Simulation summary

AsLaTe (space group Pnma) by r2SCAN -> energy required to release solid Te 0.84 eV atom⁻¹
AsDyTe (space group Pnma) by r2SCAN -> energy required to release solid Te 0.44 eV atom⁻¹